| Compound | Case | Functional | Remark | Result |
|---|---|---|---|---|
| (2×2)-O/Ru(0001) (0.25 ML, hcp hollow) | surface Ru atom (bonded to H and 9 Ru, and to 2 B of the adsorbate; 1.1 Å below the adsorbate-free surface's top heavy atom) beside reacted B2H6 (split into B2H5 (on Ru) and H (on Ru)), adsorbate coverage of 0.99 per nm² | RPBE ΔSCF on r2SCAN+rVV10 geometries | its lab check passed, but had no case like this; other products may be lower | binding energy E_b of the ruthenium 3d5/2 level with respect to the Fermi energy after calibration to one experimental line 279.78 eV; XPS chemical shift of Ru 3d5/2 from the substrate component -0.22 eV |
| bare RuAl (110) substrate | surface Ru atom (bonded to 6 Al and 4 Ru, and to F of the adsorbate; 0.1 Å above the adsorbate-free surface's top heavy atom) beside reacted SiMe3F (split into C2H6FSi (on Ru) and CH3 (on Ru)), adsorbate coverage of 1.00 per nm² | RPBE ΔSCF on r2SCAN+rVV10 geometries | its lab check passed, but had no case like this; its calibration, in a metal, may not carry over; other products may be lower | binding energy E_b of the ruthenium 3d5/2 level with respect to the Fermi energy after calibration to one experimental line 278.74 eV |